1. the gas-phase ion-pair formation e⁻ + GaMe(NH2)2 → GaMe(NH2)⁺ + NH2⁻ + e⁻: r²SCAN-D4//ωB97X-D3(BJ) (remark: not checked against measurements) thermochemical threshold at 0 K 9.49 eV
2. the gas-phase dissociative ionization e⁻ + InCl2(dmp) → InCl2 + dmp⁺ (rearranged) + 2 e⁻, dmp: 3-dimethylaminopropyl: r²SCAN-D4//ωB97X-D3(BJ) (remark: not checked against measurements) thermochemical threshold at 0 K 8.37 eV
3. Br⁻ formation from gaseous PbBr₂ by electron-induced ion-pair dissociation, leaving PbBr⁺: r²SCAN-D4//ωB97X-D3(BJ) (remark: not checked against measurements) thermochemical threshold at 0 K 7.02 eV
4. electron-impact cracking of MoCl₅(NCO) gas to MoCl₄(NCO)⁺ + Cl + 2e⁻: ωB97M-V//ωB97X-D3(BJ) (remark: not checked against measurements) thermochemical threshold at 0 K 10.21 eV
5. dissociation of an isolated ZnClBr molecule into ZnBr and Cl⁻ upon capture of a free electron: PBE0-D3(BJ)//ωB97X-D3(BJ) (remark: not checked against measurements) thermochemical threshold at 0 K 0.76 eV
6. gas-phase electron-impact dissociative ionization FeI(CO)₄ + e⁻ → CO⁺ + FeI(CO)₃ + 2e⁻: B2GP-PLYP-D3(BJ)//ωB97X-D3(BJ) (remark: not checked against measurements; a ground state's spin is unsure) thermochemical threshold at 0 K 15.43 eV
7. O⁻ formation from gaseous NbO(NH₂)₃ by electron-induced ion-pair dissociation, leaving Nb(NH₂)₃⁺: B2GP-PLYP-D3(BJ)//ωB97X-D3(BJ) (remark: not checked against measurements; a structure keeps a stray imaginary mode) thermochemical threshold at 0 K 12.44 eV
8. gas-phase dissociative ionization e⁻ + SnMe2(NH2) → SnMe(NH2)⁺ + CH3 + 2 e⁻: ωB97M-V//ωB97X-D3(BJ) (remark: not checked against measurements) thermochemical threshold at 0 K 9.24 eV